Computed values

| formula | symmetry | case | functional | remark | result |
|---|---|---|---|---|---|
| cubic Mo | Im-3m | cleavage fracture on a (100) plane decorated with Pd_Mo substitutional defects, Γ_Pd = 2.52 nm⁻² (1 per 4 primitive 2D cells), cell charge q = 0, cut between atomic planes spaced by 1.58 Å, post-cleavage state with Pd on the geometry-optimized surface | DFT-r2SCAN | r2SCAN probably overstates the clean faces' magnetism | QTAIM atomic charge q(Pd) -0.74 e; shortest palladium-molybdenum distance 2.682 angstrom; height h_Pd above the highest host surface atom 0.08 angstrom |
| cubic hafnium nitride (HfN) | Fm-3m | additional atom of palladium, on a N site, having kicked out the N atom | DFT-r2SCAN | - | QTAIM atomic charge q(Pd) -1.34 e; local magnetic moment on Pd 0 μ_B; relaxation volume 26.3 Å3; shortest palladium-nitrogen distance 2.00 angstrom; shortest palladium-hafnium distance 2.41 angstrom |